| Crystal | System | Theory | Remark | Ta 4f7/2 core-level binding energy relative to E_F (calibrated against one experimental peak) [eV] |
|---|---|---|---|---|
| distorted, bare (100) slab of cubic TaN | surface Ta atom (bonded to 5 N, and to O of the adsorbate; 0.5 Å below the adsorbate-free surface's top heavy atom) beside reacted SOCl2 (split into OS (on Ta) and 2 × Cl (on Ta)), surface coverage 0.65 nm⁻² | RPBE ΔSCF on r2SCAN+rVV10 geometries | its lab check passed, but had no case like this; the thin slab distorts; the surface is metastable, as it has a lower form; the slab is probably too thin, so it may be 0.4 eV off; its calibration, in a metal, may not carry over; other products may be lower | 23.94 |